| Crystal | System | Functional | Remark | Result |
|---|---|---|---|---|
| non-crystalline SiCN hydrogenated to 21 at.% H (cell formula Si46N32C26H28) | one CO molecule, at the transition state in the bottleneck of one simulation cell, centered 1.66 Å from the nearest atom of the unperturbed glass, shortest contact C···H 1.96 Å | r2SCAN+rVV10 | the glass is a bond-switching model; for the intact gas, which may also react with the glass; the gas reacts beyond the saddle | harmonic wavenumber of the guest with the glass held still (highest mode) 2110 cm-1; harmonic wavenumber of the guest with the glass held still (2nd highest mode) 350 cm-1; harmonic wavenumber of the guest with the glass held still (3rd highest mode) 290 cm-1; harmonic wavenumber of the guest with the glass held still (4th highest mode) 240 cm-1; harmonic wavenumber of the guest with the glass held still (5th highest mode) 230 cm-1 |
| (111)-oriented CoSi2 with a bare surface ending in the atomic planes Si, Co, Si | C atom (in C2H5; bonded to 3 H and C) of reacted ZnEt2 (split into C2H5Zn (on Co and Si) and C2H5 (on Si)), surface concentration Γ = 0.91 nm⁻² | RPBE ΔSCF on r2SCAN+rVV10 geometries | not checked against measurements; other products may be lower | core-level C 1s binding-energy shift (relative to C bonded to 3 H and C in gaseous ZnEt2, after adding the adsorbate-free surface's work function) -1.36 eV |
| the reaction Ni(acac)2(g) + 2 SiH3N(CH3)2(g) → NiSi2(s) + 2 CH3C(O)CHCCH2(g) + 2 CH3NCH2(g) + 3 H2(g) + 2 H2O(g) | acac: acetylacetonate | CCSD(T) with measured sublimation enthalpies and rev-vdW-DF2's formation energy of the solid | - | reaction enthalpy at 298 K 4.34 eV |
| aqueous cleavage of the Sn-O bond of Sn(OH)3-OGa(OH)2(H2O) (a cluster model of an oxide of In, Ga, Zn or Sn, such as IGZO or ITO) by HF with H3O⁺ | route starting with metal binding of the new group, in 1 M pre-associated etchant with 3 extra explicit solvent waters | r2SCAN-D4/SMD//B3LYP-D4 | this method missed its lab check; in ωB97M-V/SMD it lies below a neighboring minimum, so is no barrier from that side; includes the metal's uptake of water; the metal may hold too few waters; forms with a further bridge, which can be much lower, were left out | Gibbs energy of the second transition state relative to the separated reactants (2 H transfers, 25 °C) -80.6 kJ/mol |